DFT results

Q: What does LDA on r2SCAN+rVV10 geometries give for wurtzite AlN, 180° DW, (21-30) wall plane, V_Al at the wall (IDB* wall with one kink per 2.5 unit cells, moving by kink propagation, q = -3, wall area per defect 123 Å²) (remark: not checked against measurements; uncorrected for its images' field, which can attract the wall)?
A: The magnitude of the energy change of the defect from one domain to the other is 0.000 eV.